Formula  Space group  System  Functional  Remark  γ_surf [J/m^2]
MnCo₇  Im-3m  (100) facet  r²SCAN  -  2.6
MgHg₂Se₃  Imm2  (130) facet  r2SCAN+rVV10  -  0.4
SrPdCd₂  Cmcm  (112) facet  r²SCAN  -  0.7
lithium iron nitride  Ibam  (112) facet  r²SCAN  -  1.2
SrMg3Ga2  C2/m  (51-2) surface  r²SCAN  -  0.8
BaBiO(BO₃)  Pnma  (101) facet  r²SCAN  -  0.3
Er₂RhGa₃  Cm  (20-1) facet  r2SCAN+rVV10  -  1.3
Tl24Hg7CdBr40  I-4m2  (100) surface  r²SCAN  perhaps lowered by a distortion  0.1
BiGa31O48  P1  (01-2) surface  r²SCAN  -  1.2
Cu₈Ga  I4/mmm  (211) facet  r2SCAN+rVV10  -  1.9
BiScO₄  P2/c  (101) facet  r²SCAN  -  1.1
Y₃GaN₂  P6₃/mmc  (10-10) facet  r2SCAN+rVV10  -  1.3